DFT results

Calculations on Zn$_{2}$CdSe$_{3}$ (P31m) with PET-OMAD-S (machine-learned potential) yield a cell volume per atom of 24.2 Å3/atom. Calculations on antimony at the arsenic position (Sb$_{\mathrm{As}}$) in Cu$_{3}$Fr$_{3}$As$_{2}$ (R$\bar{3}$m) (1 in 8) with r2SCAN+D3(BJ)-ATM yield a substitution energy E$_{sub}$ of 0.29 eV. With LDA, we obtain for Zn$_{3}$Sr$_{2}$O$_{5}$(010) surface (Immm) (4.2 Å film) an IP of 4.77 eV. Calculations on PbSe$_{2}$(100) surface (I4/mcm) (12.8 Å film) with TASK yield an IP of 4.85 eV. With HSE, we obtain for the (11-20) surface of YZr3C2S2 (P3m1) (6.9 Å film) an electronic density of states near the Fermi level (within about 0.2 eV) of 0.414 states/eV per atom. With GGA-PBEsol, we obtain for Rh5NiIn6 (P2/m) a Debye temperature from elastic constants of 312.3 K. With GGA-PBEsol, we obtain for Ge$_{5}$Si$_{2}$C (Cm) an electronic density of states near the Fermi level (within about 0.4 eV) of 0.081 states/eV per atom. Calculations on a two-dimensional (2D) nanosheet of ordered MoSSe$_{0.5}$Te$_{0.5}$ (Pm) (4 layers) with TASK (remark: doubtful) yield a work function of 3.52 eV. Calculations on a neutral Al vacancy in YMn2Al2C (P4/mmm) (24-atom cell, from the pure elements) with PET-OMat-S (machine-learned potential) yield a formation energy E$_{f}$ of 1.85 eV. Calculations on Ba$_{2}$Se$_{3}$(001) surface (P$\bar{1}$) (19.5 Å film) with PET-OMAD-S (machine-learned potential) yield a surface energy of 0.26 J/m². Calculations on a neutral tantalum-site vacancy (V$_{\mathrm{Ta}}$) in TaOCl$_{2}$Br (C2/m) (30-atom cell) with r2SCAN+D3(BJ) yield a max. displacement of host atoms of 2.354 Å. Calculations on Pd$_{2}$ZrLaSb$_{2}$(10$\bar{1}$0) surface (P$\bar{3}$m1) (7.9 Å film) with r²SCAN yield an avg. NN distance r$_{NN}$ of 2.780 Å, a film thickness (nucleus to nucleus) of 6.526 Å and a shortest interatomic contact of 2.604 Å. Calculations on ordered Cd$_{0.5}$Zn$_{0.5}$SiAs$_{2}$ (I$\bar{4}$) with GGA-PBEsol yield a cell volume per atom of 22.6 Å3/atom. Calculations on In2Ga2B4As5P3 (P1) with r²SCAN yield a hole effective mass (harmonic mean over directions) of 0.212 m_e. With HSE, we obtain for η-Mn$_{3}$N$_{2}$(101) surface (I4/mmm) (10.9 Å film) (remark: not the ground state) a net spin moment of 2.40 Bohr magnetons per atom. With HISS, we obtain for Y$_{4}$LaSe$_{5}$ (R$\bar{3}$m) an electronic density of states near the Fermi level (within about 0.4 eV) of 0.421 states/eV per atom. Calculations on a neutral sulfur-site vacancy (V$_{\mathrm{S}}$) in In$_{3}$AgAs$_{2}$S$_{2}$ (P$\bar{4}$m2) (32-atom cell) with HSEsol yield a calculated max. energy gap near E$_{F}$ of 0.597 eV and a calculated energy gap between occupied and unoccupied states of 0.597 eV. Calculations on the (100) surface of SrPdAuSn2 (P4/nmm) (9.3 Å film) with HSE yield an electronic density of states near the Fermi level (within about 0.2 eV) of 0.450 states/eV per atom. Calculations on a (100) film of IrNi3B2 (about 11 Å thick ({111} on the underlying cubic axes), with Rh for the outermost Ir) with EV93 yield an electronic density of states near the Fermi level (within about 0.2 eV) of 0.523 states/eV per atom. With GGA-PBEsol, we obtain for neutral interstitial palladium (Pd$_{\mathrm{i}}$) in cubic Pd$_{3}$Np (32-atom cell, Pd-rich) a formation energy E$_{f}$ of 1.29 eV. Calculations on RhNaRb$_{2}$Cl$_{6}$(10$\bar{1}$0) surface (P$\bar{3}$m1) (18.0 Å film) with HSE yield a calculated E$_{g}$^dir of 3.647 eV. Calculations on MoTiSi(001) surface (Pnma) (8.0 Å film) with HSE (remark: doubtful: it includes the strain energy of another functional's geometry) yield a surface energy of 2.67 J/m². With PBEsol+D3(BJ), we obtain for Hg substituting for Al in SrAl2Se4 (Cccm) (1 in 16) (remark: doubtful: it includes the strain energy of another functional's geometry) a substitution energy E$_{sub}$ of 2.90 eV. Calculations on tantalum at the hafnium position (Ta$_{\mathrm{Hf}}$) in HfMnF$_{6}$ (R$\bar{3}$) (1 in 4) with GGA-PBEsol (remark: doubtful: the cells may be in different spin or electronic states, so their differences needn't come from the stated change) yield a net spin magnetic moment per cell of 19 μB.